Computed values

transition-state theory on optB88-vdW//r2SCAN+rVV10 (no better than guessing on published processes) gives the initial uptake of bis(ethylbenzene)molybdenum after the inhibitor 3-hexyne (100 Pa; a layer with a one-molecule gap in each cell wherever it stays) on bare Mo(110) versus amorphous Si3N4 with 4.3 NH2 and 4.3 NH per nm² (precursor at 10 Pa) (remark: r2SCAN+rVV10 missed its lab check on sticking probabilities; first steps on ideal surfaces, not a film's selectivity; one patch of a glass that a learned potential made; the slab has a lower form; this approach missed its lab check on selectivity; uptake on Mo(110) is rough; uptake on Si3N4 is rough) a log10 of the uptake rate ratio of Mo(110) to Si3N4 at 150 °C of 12.7, a log10 of the uptake rate ratio of Mo(110) to Si3N4 at 250 °C of 10.4 and a log10 of the uptake rate ratio of Mo(110) to Si3N4 at 350 °C of 8.9.